Crystal & Symmetry & Case & Functional & Result \\
\hline
A15 Mo3Si & Pm-3n & (321) surface & r²SCAN & surface energy 2.94 J/m2 \\
Zr$_5$GaSn$_3$ intermetallic & P6$_3$/mcm & (10$\bar{1}$0)-oriented surface & r²SCAN & surface energy 1.45 J/m2 \\
silver indium fluoride (Ag$_2$InF$_6$) & P321 & - & r²SCAN & shear modulus 12 GPa; Young's modulus 33 GPa \\
Bi$_2$SeS$_2$ & R$\bar{3}$m & - & HSE06 & computed band gap 1.41 eV \\
GeS$_2$F$_{12}$ & Pnnm & - & r2SCAN+rVV10 & energy of formation -2.10 eV/atom \\
calcium silver antimonide (CaAgSb) & Pnma & - & r²SCAN & energy of formation -0.80 eV/atom \\
thulium bismuth oxide (TmBiO$_3$) & R3c & - & r²SCAN & density 9.25 g/cm³; energy above competing phases 42 meV/atom \\
Mg$_2$Al$_2$Po$_5$ & P$\bar{3}$m1 & - & HSE06 & computed least direct gap 0.26 eV \\
Ti$_3$MnCo$_4$ intermetallic & R$\bar{3}$m & - & Meep, on r2SCAN & contrast of the mask's dense lines 92.8 %; mask's difference in best focus between two pitches 15.7 nm \\
lithium tantalum oxide (LiTaO$_2$) & P6$_3$/mmc & - & Slack's formula on r2SCAN's elastic constants & lattice thermal conductivity at 300 K by Slack's formula 24.06 W/(m K) \\
CaAu intermetallic & Cmcm & (101)-oriented surface & r2SCAN+rVV10 & surface energy 0.85 J/m2 \\
lead titanium oxide (Pb$_4$TiO$_6$) & Cc & - & HSE06 & computed band gap 3.31 eV \\